Computed values

[r2SCAN+rVV10 with HSE06 band edges] rhombohedral SbI3 (R-3), Sb vacancy, in equilibrium with the phases into which the crystal would decompose (remark: further charges may be stable): formation energy with Fermi level in mid gap = 0.75 eV
[r2SCAN with HSE06 band edges] tetragonal ordered GaSb₀.₅P₀.₅ (I4̄2d), substitutional C impurity at the P site, growth conditions giving the lowest defect formation energy: formation energy with Fermi level in mid gap = 1.25 eV
[r2SCAN+rVV10 with HSE06 band edges] orthorhombic CsHgLiS₂ (Cmme), substitutional N impurity at the S site, growth conditions giving the lowest defect formation energy: formation energy with Fermi level in mid gap = 4.01 eV
[r2SCAN with HSE06 band edges] β-CN₂Sr, Li interstitial, growth conditions giving the lowest defect formation energy (remark: further charges may be stable): formation energy with Fermi level in mid gap = -0.39 eV
[r2SCAN with HSE06 band edges] chalcopyrite BCuSe₂, Cu vacancy, growth conditions giving the lowest defect formation energy: formation energy with Fermi level in mid gap = -0.88 eV
[r2SCAN+rVV10 with HSE06 band edges] 2H-MoSSe (P6₃mc), Se antisite on the S site, growth conditions giving the lowest defect formation energy: formation energy with Fermi level in mid gap = -0.03 eV
[r2SCAN with HSE06 band edges] monoclinic BaMoO₄ (P2₁/m), O vacancy, 2e (0.8, 0.25, 0.79), under optimal growth conditions for forming this defect (remark: further charges may be stable): formation energy with Fermi level in mid gap = 0.05 eV
[r2SCAN+rVV10 with HSE06 band edges] monoclinic AsSbSnZn (Cc), substitutional O impurity at the As site, growth conditions giving the lowest defect formation energy: formation energy with Fermi level in mid gap = 1.82 eV
[r2SCAN with HSE06 band edges] monoclinic ordered CuAlSe₁.₅S₀.₅ (C2), S vacancy, growth conditions giving the lowest defect formation energy: formation energy with Fermi level in mid gap = 2.09 eV
[r2SCAN with HSE06 band edges] BaW2TeO9 (P21), F on O's site, site 2a at 0.01 0.14 0.7, in the growth that favours it most: formation energy with Fermi level in mid gap = 0.24 eV
[r2SCAN with HSE06 band edges] huntite-type B₄Ga₃NdO₁₂, substitutional Si impurity at the B site, 9e (0.44, 0, 0.5), under optimal growth conditions for forming this defect (remark: further charges may be stable): formation energy with Fermi level in mid gap = 1.37 eV
[r2SCAN with HSE06 band edges] monoclinic Cu₆S₈Se₄Sn₃Zn₃ (Cm), substitutional Al impurity at the Zn site, 2a position (0.18, 0, 0.84), optimal growth conditions for forming this defect: formation energy with Fermi level in mid gap = 0.53 eV